LAK on r2SCAN geometries run on non-crystalline In–Ga–Zn oxide with [In]:[Ga]:[Zn] = 3:1:1, O atom (of those within 4 Å) whose 1s level changes most at interstitial H (charge -1) (remark: such values missed their lab check; a learned potential made the glass; some sites aren't minima in HSE06; some sites include a lasting rearrangement of the glass; most sites probably have a lower form) finished: 3-site mean of the magnitude of C_Q = eQV_zz/h for O-17 bound to 3 In and 1 Zn = 3.49 MHz, mean abs(C_Q) of ¹⁷O over 5 sites coordinated by 4 In = 2.46 MHz, 3-site mean of the magnitude of C_Q = eQV_zz/h for O-17 bound to 1 In and 2 Ga = 4.23 MHz, average absolute quadrupolar coupling constant C_Q of O-17, 3 sites bonded to 1 In, 1 Ga and 1 Zn = 4.22 MHz